Q: What does DFT-LDA give for Ce-alloyed polar Pca2₁ Hf$_{0.5}$Zr$_{0.5}$O$_2$ with Ce on 6.25% of cation sites (coherent with the (111) plane of the polar phase at +1% biaxial strain, in its own most stable orientation, one SQS supercell (Hf$_{15}$Zr$_{15}$Ce$_2$O$_{64}$)) (remark: not checked against measurements)?
A: The ΔE relative to the polar Pca2_1 film is 0.0 meV per formula unit.

Task: estimate the DFT (r2SCAN) result for an O atom (bonded to 2 In, 1 Ga and 1 Zn; 3.52 Å from the defect) at interstitial H (charge -1; as H on metal; nearest metals In at 1.9 Å, In at 2.0 Å, Ga at 2.7 Å, Ga at 2.8 Å and Zn at 3.0 Å) in amorphous InGaZnO4 (cooled at 3 K/ps) (remark: such values missed their lab check; a learned potential made the glass; usually not the lowest form at this charge).
Answer: C_Q(¹⁷O) -1.77 MHz and quadrupolar asymmetry parameter η$_Q$ 0.45

Q: What does PBE0-D3(BJ) on r²SCAN+rVV10 geometries give for one N2 molecule in amorphous HfSiO$_4$ network (lowest-energy interstitial site of one cell, centre 3.1 Å from the nearest pristine host atom, shortest contact with the host N···Hf 2.71 Å) (remark: not checked against measurements; a learned potential made the glass; bonds of the glass change)?
A: The dissolution energy (referenced to the free gas, negative if favorable) is -0.37 eV.

Q: What does r²SCAN molecular dynamics give for one impact of a neutral 5 eV H atom on Si(100)-(2×1) with Br-saturated dimers (1 Br on each dimer Si) (incident along the normal, aimed at a point 0.1 Å from the highest Si atom, on a line that passes 0.77 Å from Br 2.1 Å above the top and 0.10 Å from Si at the top, slab at 0 K, depths below the host's highest atom, negative above it) (remark: one trajectory, not a mean)?
A: The depth of the incident particle at 0.3 fs is -5.16 Å, the depth of the incident particle at 2.3 fs is -4.53 Å, the depth of the incident particle at 4.4 fs is -3.90 Å, the depth of the incident particle at 6.4 fs is -3.27 Å, the depth of the incident particle at 8.9 fs is -2.71 Å and the depth of the incident particle at 11.1 fs is -2.50 Å.

Q: What does RPBE//r²SCAN+rVV10 give for the reaction Si2H6(g) → Si2H5* + H* (dissociative adsorption; Si2H5 goes to the Ge atom and H to the Ga atom) at the two atoms of one dimer (bare Ge and bare Ga) on 2×1-reconstructed clean Ge(001) (surface supercell of 2.56 nm²) (remark: r2SCAN+rVV10 missed its lab check on barriers)?
A: The forward reaction barrier from the adsorbed state is 0.60 eV, the E$_{TS}$ − E(separated reactants) is 0.86 eV, the activation energy of the reverse reaction is 1.14 eV and the ΔE‡_overall, largest rise from any state to a subsequent one is 0.86 eV.

Q: What does r²SCAN with half a core hole give for an O atom (neighbours Ga at 1.91 Å (which has 4 O), Ga at 1.91 Å (4 O), Ga at 1.99 Å (5 O), Ga at 2.23 Å (5 O)) in amorphous form of Ga$_2$O$_3$ (pristine, quenched model 3, 1 eV broadening, energies calibrated against the measured ZnO peak) (remark: not checked against measurements; a learned potential made the glass)?
A: The O K-edge σ$_{abs}$ at peak 1 of 3 is 1.20 Mb, the cross section at the 2nd of 3 maxima in the O K-edge NEXAFS is 1.24 Mb and the oxygen K-edge X-ray absorption cross section at peak 3 of 3 is 0.51 Mb.

Task: estimate the LAK ΔSCF on r²SCAN geometries result for an N atom (bonded to 5 Ti at 2.03 to 2.11 Å; in the electrode's outer plane) in a stack of monoclinic HfO2(010) between TiN(001) electrodes (remark: atoms' shifts narrowly missed their lab check; one small model of the interface; the stack has a lower, rebuilt form).
Answer: N 1s XPS peak position in binding energy (E$_F$ = 0, calibrated to one measured peak) 396.55 eV and N 1s binding energy shift relative to the average peak position in the electrode interior -0.42 eV

Task: estimate the RPBE//r²SCAN+rVV10 result for the reaction Si2H6(g) → Si2H5* + H* (dissociative adsorption) at the two atoms of one dimer (bare Ge and bare Ge) on clean Ge(001)-2×1 (2.56 nm² cell) (remark: not checked against measurements).
Answer: adsorption energy before reaction (negative if bound) 0.39 eV and product energy referenced to the separated reactants -0.78 eV

Q: What does RPBE//rev-vdW-DF2 give for the bond scission of adsorbed WOI that gives WI* and O* on tungsten (110) (remark: this method puts whole depositions too far uphill; a pose with a barely broken bond is lower)?
A: The ΔE of reaction with adsorbates at infinite separation is 0.10 eV.

Q: What does PBEsol ΔSCF on HSE06 geometries give for an O atom (bonded to 1 Si at 1.70 Å, 1 Zr at 2.06 Å and 1 Hf at 2.20 Å; 2.2 Å from the defect's centre; 0.1 Å into the amorphous SiO2 from the interface) at an O vacancy (charge -2; 0.3 Å into the orthorhombic Hf0.5Zr0.5O2 from the interface) in a stack of orthorhombic Hf$_{0.5}$Zr$_{0.5}$O$_2$(100) film on an amorphous SiO$_2$ substrate (remark: atoms' shifts narrowly missed their lab check; one small model of the interface; the alloy is an ordered stand-in; includes this model's interface dipole)?
A: The core-level O 1s binding-energy shift (relative to the mean line inside the orthorhombic Hf0.5Zr0.5O2 without the defect) is -0.45 eV, the initial-state part of the O 1s shift (relative to the mean line inside the orthorhombic Hf0.5Zr0.5O2 without the defect) is -0.74 eV and the screening part of the O 1s XPS chemical shift, measured from the mean line position within the orthorhombic Hf$_{0.5}$Zr$_{0.5}$O$_2$ with the defect absent is 0.29 eV.

Task: estimate the ωB97M-V//ωB97X-D3(BJ) result for a reaction intermediate of TiBr$_4$ + Al(CH$_3$)$_2$Cl → TiBr$_3$Cl + Al(CH$_3$)$_2$Br (ligand exchange, gas phase) (singlet, with both the reactant and the product bonds) (remark: not checked against measurements).
Answer: relative enthalpy ΔH at 298 K (isolated reactants taken as zero) -43.9 kJ mol⁻¹

Q: What does RPBE on r²SCAN+rVV10 geometries give for one Zn atom on free-standing monolayer 1H-MoS2 with a 21.8° tilt boundary of pentagons and heptagons, with Mo-Mo bonds (remark: the same calculation in r2SCAN+rVV10 missed its lab check)?
A: The binding energy at the most stable site, relative to the free atom (positive = bound) is 0.35 eV, the transition-state energy relative to the isolated atom, for passage through the sheet is 0.64 eV, the most favourable site energy, adatom on the perfect sheet taken as zero is -0.50 eV and the transition-state energy for passing through the sheet, relative to an adatom on the pristine sheet is 0.49 eV.